compound  symmetry  system  theory  remark  result
AlAs  -  O dopant on an As site neighboring a missing Al atom, charge 0, C3v symmetry, local vibrational mode: the 5th highest of 5, 2-fold degenerate, in a phonon gap  r²SCAN  the ground state's spin is unsure  kinetic energy distribution (KED) fraction for the most strongly contributing of 3 Al atoms located 1.92 Å from the defect O 0.15; fraction of the mode's kinetic energy on an Al atom 1.92 Å from the defect's O (2nd largest fraction among 3 such atoms) 0.15; proportion of the vibrational mode's kinetic energy carried by an Al neighbour 1.92 Å away from the O of the defect (3rd greatest share of 3 such neighbours) 0.15; fraction of the mode's kinetic energy localized on the defect's O atom 0.12; largest single-atom fractional contribution to the kinetic energy of the mode among 3 nearby arsenic atoms 0.05; fraction of the mode's kinetic energy on a nearby As atom (2nd largest contribution among 3 such atoms) 0.05
InP  -  O interstitial, charge 0, C1 but nearly Cs symmetry, local vibrational mode: the 2nd highest of 5 found about its light atoms  r²SCAN  the defect has a further local mode, which wasn't calculated  kinetic energy fraction of the mode localized on a P neighbor at 1.58 Å from the defect O 0.42; fraction of the mode's kinetic energy localized on the defect's O atom 0.41; fractional contribution to the kinetic energy of the mode from one indium atom located 2.06 Å from the defect oxygen 0.11; angle between ⟨110⟩ and the displacement of the defect O atom 17 °
cubic O3Sc2  -  Al dopant on a Sc site neighboring a N dopant on an O site, charge +4, C1 symmetry, local vibrational mode: the 5th highest of 6 found about its light atoms, mostly of atoms other than the defect's N and Al  r²SCAN  may lie within the host's longitudinal optical band  fractional contribution to the kinetic energy of the mode from one oxygen atom located 1.75 Å from the defect aluminum 0.32; mode kinetic energy fraction on O at 1.74 Å from the defect Al atom (higher value of 2 such neighbors) 0.26; fraction of the mode's kinetic energy localized on the defect's Al atom 0.05; KE(O)/KE(mode) for O at 1.74 Å from defect Al (lower ratio of 2 such atoms) 0.03; squared amplitude of the normalized mass-weighted eigenvector on an O atom close to the defect 0.02
GaP  -  Si dopant on a Ga site neighboring a H interstitial, charge 0, C3v symmetry, local vibrational mode: the 3rd highest of 4, 2-fold degenerate  r²SCAN  -  fraction of the mode's kinetic energy localized on the defect's Si atom 0.56; kinetic energy fraction of the mode localised on the largest contributor of the 3 P neighbours at 2.29 Å from the defect Si 0.14; 2nd largest fractional contribution to the mode kinetic energy among the 3 P neighbours 2.29 Å away from the Si of the defect 0.13; fraction of the mode's kinetic energy on a P atom 2.29 Å from the defect's Si atom (3rd largest fraction among 3 such atoms) 0.13
alpha-BeO  -  B dopant on a Be site neighboring a missing Be atom, charge -1, Cs symmetry, local vibrational mode: the only one, mainly a stretch of O-B  r²SCAN  may lie within the host's longitudinal optical band  fraction of the mode's kinetic energy localized on the defect's B atom 0.51; fractional contribution to the kinetic energy of the mode from one oxygen atom located 1.42 Å from the defect boron 0.17; angle of the mode eigenvector to the crystallographic c axis at the defect's boron atom 11 °
zinc blende AsB  -  Si dopant on an As site neighboring a H interstitial, charge 0, Cs symmetry, local vibrational mode: the 7th highest of 9, in a phonon gap  r²SCAN  -  kinetic energy fraction of the mode localized on a B neighbor at 1.22 Å from the defect H 0.57; fraction of the mode's kinetic energy localized on the defect's H atom 0.15; fraction of the mode's kinetic energy on a nearby As atom (larger contribution of 2 such atoms) 0.09; fraction of the mode's kinetic energy localized on the defect's Si atom 0.06; fraction of the mode's kinetic energy on a nearby As atom (smaller contribution of 2 such atoms) 0.02
TeZn  -  Cl dopant on a Te site neighboring a H interstitial, charge 0, C2v symmetry, local vibrational mode: the 2nd highest of 4, a bend or wag of H across its bonds to Zn and Zn  r²SCAN  -  fraction of the mode's kinetic energy localized on the defect's H atom 0.98; fraction of the mode's kinetic energy localized on the defect's Cl atom 0.02; angle between ⟨100⟩ and the displacement of the defect H atom 0 °
alpha-quartz GeO2  -  Si dopant on a Ge site neighboring a Si dopant on a Ge site, charge 0, C1 symmetry, local vibrational mode: the 4th highest of 16  r²SCAN  may lie within the host's longitudinal optical band  proportion of the mode's vibrational kinetic energy localized on one O neighbor 1.63 Å from the Si of the defect (4th highest of 4 such neighbors) 0.05; KE(O)/KE(mode) for O at 1.62 Å from defect Si (lower ratio of 2 such atoms) 0.03
zinc blende CSi  -  B dopant on a Si site neighboring a H interstitial, 3C polytype, charge 0, C3v symmetry, local vibrational mode: the 2nd highest of 2, in a phonon gap  r²SCAN  -  kinetic energy fraction of the mode localized on a C neighbor at 1.09 Å from the defect H 0.52; fraction of the mode's kinetic energy localized on the defect's B atom 0.09; fraction of the mode's kinetic energy localized on the defect's H atom 0.04
2H-Se2W  #194  N dopant on a Se site, 2H polytype, at the measured lattice, charge 0, C3v symmetry, local vibrational mode: the 2nd highest of 3, 2-fold degenerate  r²SCAN  -  fraction of the mode's kinetic energy localized on the defect's N atom 0.97
hexagonal La2O3  -  native O interstitial neighboring a native O interstitial, charge -2, at a 6-fold site of O, C1 symmetry, local vibrational mode: the 5th highest of 6, mostly of atoms other than the defect's O and O  r²SCAN  may lie within the host's longitudinal optical band  maximum mode kinetic-energy share among the 3 O atoms at 2.65 Å from the defect O 0.27; fractional contribution to the kinetic energy of the mode from one oxygen atom located 2.66 Å from the defect oxygen 0.12; mode kinetic-energy share on an O at 2.65 Å from the defect O, the 2nd greatest among 3 such sites 0.10; share of the mode's kinetic energy on an O 2.65 Å from the defect's O, the 3rd highest in share of 3 such 0.04
o-HfO2  #29  C dopant on an O site neighboring a Mg dopant on a Hf site, charge +1, at a 3-fold site of O, C1 symmetry, local vibrational mode: the 2nd highest of 2, an asymmetric O-C-O stretch  r²SCAN  -  fraction of the mode's kinetic energy localized on the defect's C atom 0.60; fractional contribution to the kinetic energy of the mode from one oxygen atom located 1.42 Å from the defect carbon 0.22; fractional contribution to the kinetic energy of the mode from one oxygen atom located 1.40 Å from the defect carbon 0.11
OZn  -  Na dopant on a Zn site neighboring a S dopant on an O site, charge +3, C1 but nearly Cs symmetry, local vibrational mode: the 5th highest of 6 found about its light atoms, in a phonon gap  r²SCAN  further local modes may be missing  kinetic energy fraction of the mode localized on a Na neighbor at 2.65 Å from the defect S 0.42; fraction of the mode's kinetic energy localized on the defect's S atom 0.15; mode kinetic energy fraction on O at 1.63 Å from the defect S atom (higher value of 2 such neighbors) 0.14; KE(O)/KE(mode) for O at 1.63 Å from defect S (lower ratio of 2 such atoms) 0.08; squared amplitude of the normalized mass-weighted eigenvector on an O atom close to the defect 0.08
Ge  -  substitutional S neighboring substitutional S, at the measured lattice, charge +2, D3d symmetry, local vibrational mode: the highest of 2, shared by the defect's S and S, 2-fold degenerate  r²SCAN  -  fraction of the mode's kinetic energy on one of the two S atoms of the defect 0.32; modal KE fraction on the other defect S 0.27; kinetic energy fraction of the mode localised on the largest contributor of the 6 Ge neighbours at 2.38 Å from the defect S 0.04; 2nd largest fractional contribution to the mode kinetic energy among the 6 Ge neighbours 2.38 Å away from the S of the defect 0.04; fraction of the mode's kinetic energy on a Ge atom 2.38 Å from the defect's S atom (3rd largest fraction among 6 such atoms) 0.04; 4th highest kinetic energy distribution (KED) fraction among the 6 germanium atoms 2.38 Å from the defect's sulfur 0.04
θ-Al2O3  C2/m  N on O's site next to a vacancy of Al, charge +4, at a 3-fold site of O, Cs symmetry, local vibrational mode: the highest of 3  r²SCAN  the structure may be metastable in r2SCAN  fraction of the mode's kinetic energy localized on the defect's N atom 0.71; kinetic energy distribution (KED) fraction for the most strongly contributing of 3 O atoms located 1.25 Å from the defect N 0.17; fraction of the mode's kinetic energy on an O atom 1.25 Å from the defect's N (2nd largest fraction among 3 such atoms) 0.05; proportion of the vibrational mode's kinetic energy carried by an O neighbour 1.25 Å away from the N of the defect (3rd greatest share of 3 such neighbours) 0.05
c-In2O3  -  Na dopant on an In site, charge 0, C2 symmetry, local vibrational mode: the only one, mainly a stretch of O-O  r²SCAN  -  fraction of the mode's kinetic energy localized on the defect's O atom 0.50; fractional contribution to the kinetic energy of the mode from one oxygen atom located 1.51 Å from the defect oxygen 0.50; angle between ⟨110⟩ and the displacement of the defect O atom 7 °
monoclinic O2Zr  #14  Ga dopant on a Zr site neighboring a N dopant on an O site, charge +3, at a 3-fold site of O, C1 symmetry, local vibrational mode: the highest of 2, mainly a stretch of O-N  r²SCAN  -  fraction of the mode's kinetic energy localized on the defect's N atom 0.56; fractional contribution to the kinetic energy of the mode from one oxygen atom located 1.30 Å from the defect nitrogen 0.39; fractional contribution to the kinetic energy of the mode from one oxygen atom located 1.36 Å from the defect nitrogen 0.05
zinc-blende GaAs  F-43m  Si on As's site next to a vacancy of As, charge 0, C1 symmetry, local vibrational mode: the 3rd highest of 3, mainly a stretch of Ga-Si  r²SCAN  -  fraction of the mode's kinetic energy localized on the defect's Si atom 0.73; kinetic energy fraction of the mode localized on a Ga neighbor at 2.41 Å from the defect Si 0.14; kinetic energy fraction of the mode localized on a Ga neighbor at 2.35 Å from the defect Si 0.08; angle between ⟨110⟩ and the displacement of the defect Si atom 17 °
GaN  -  Be dopant on a Ga site neighboring a Sc dopant on a Ga site, charge 0, Cs symmetry, local vibrational mode: the 2nd highest of 5  r²SCAN  -  fraction of the mode's kinetic energy localized on the defect's Be atom 0.52; fractional contribution to the kinetic energy of the mode from one nitrogen atom located 1.71 Å from the defect beryllium 0.13; fractional contribution to the kinetic energy of the mode from one nitrogen atom located 1.70 Å from the defect beryllium 0.13; fractional contribution to the kinetic energy of the mode from one nitrogen atom located 1.67 Å from the defect beryllium 0.04; angle of the mode eigenvector to the crystallographic c axis at the defect's beryllium atom 84 °
β-Si3N4  P63/m  Ge on Si's site next to Mg on Si's site, charge -1, Cs symmetry, local vibrational mode: the 2nd highest of 2, mostly of atoms other than the defect's Mg  r²SCAN  -  fractional contribution to the kinetic energy of the mode from one nitrogen atom located 1.92 Å from the defect magnesium 0.41; fractional contribution to the kinetic energy of the mode from one nitrogen atom located 1.91 Å from the defect magnesium 0.32; fractional contribution to the kinetic energy of the mode from one nitrogen atom located 1.93 Å from the defect magnesium 0.03
2H-S2W  -  Ta dopant on a W site neighboring a H interstitial, 2H polytype, at the measured lattice, charge 0, C2v symmetry, local vibrational mode: the 4th highest of 4, mostly of atoms other than the defect's H, in a phonon gap  r²SCAN  -  squared amplitude of the normalised mass-weighted eigenvector on a W atom 1.83 Å from the defect H, larger of 2 such values 0.24; squared amplitude of the normalised mass-weighted eigenvector on a W atom 1.83 Å from the defect H, smaller of 2 such values 0.23; kinetic energy fraction of the mode localized on a Ta neighbor at 1.91 Å from the defect H 0.22
cubic O3Y2  -  native O interstitial neighboring a native O interstitial, charge 0, C1 symmetry, local vibrational mode: the 2nd highest of 2, mainly a stretch of O-O  r²SCAN  -  fractional contribution to the kinetic energy of the mode from one oxygen atom located 1.48 Å from the defect oxygen 0.54; share of the mode's kinetic energy on the defect's O with the longer distance to its nearest O 0.45; angle between the vibrational displacement and a ⟨110⟩ direction for the defect's O with the longer distance to its nearest O 4 °
zinc blende GeSi  #216  P dopant on a Ge site neighboring a F interstitial, an ordered alloy, charge 0, C3v symmetry, local vibrational mode: the 2nd highest of 5, 2-fold degenerate  r²SCAN  -  fraction of the mode's kinetic energy on a nearby Ge atom (smaller contribution of 2 such atoms) 0.03
MgO  -  B dopant on a Mg site neighboring a Ti dopant on a Mg site, charge +1, C1 symmetry, local vibrational mode: the 3rd highest of 4, mostly of atoms other than the defect's B  r²SCAN  -  mode kinetic energy fraction on O at 1.41 Å from the defect B atom (higher value of 2 such neighbors) 0.32; KE(O)/KE(mode) for O at 1.41 Å from defect B (lower ratio of 2 such atoms) 0.32; fractional contribution to the kinetic energy of the mode from one oxygen atom located 1.39 Å from the defect boron 0.31; fraction of the mode's kinetic energy localized on the defect's B atom 0.04
zircon-type HfO4Si  -  Al dopant on a Si site neighboring a missing O atom, charge +1, Cs symmetry, local vibrational mode: the 2nd highest of 2, mostly of atoms other than the defect's Al, in a phonon gap  r²SCAN  -  fractional contribution to the kinetic energy of the mode from one oxygen atom located 1.70 Å from the defect aluminum 0.43; mode kinetic energy fraction on O at 1.71 Å from the defect Al atom (higher value of 2 such neighbors) 0.24; KE(O)/KE(mode) for O at 1.71 Å from defect Al (lower ratio of 2 such atoms) 0.11; fraction of the mode's kinetic energy localized on the defect's Al atom 0.07; fractional contribution to the kinetic energy of the mode from one oxygen atom located 2.01 Å from the defect aluminum 0.03
2H-MoS2  #194  N dopant on a S site, 2H polytype, at the measured lattice, charge -1, C3v symmetry, local vibrational mode: the 3rd highest of 3, mostly of atoms other than the defect's N, in a phonon gap  r²SCAN  -  kinetic energy fraction of the mode localised on the largest contributor of the 3 Mo neighbours at 2.02 Å from the defect N 0.21; 2nd largest fractional contribution to the mode kinetic energy among the 3 Mo neighbours 2.02 Å away from the N of the defect 0.21; fraction of the mode's kinetic energy on a Mo atom 2.02 Å from the defect's N atom (3rd largest fraction among 3 such atoms) 0.21
rutile O2Sn  #136  C dopant on an O site, charge -1, C2v symmetry, local vibrational mode: the only one, mainly a stretch of Sn-C  r²SCAN  -  fraction of the mode's kinetic energy localized on the defect's C atom 0.90; kinetic energy fraction of the mode localized on a Sn neighbor at 2.06 Å from the defect C 0.02; angle of the mode eigenvector to the crystallographic c axis at the defect's carbon atom 89 °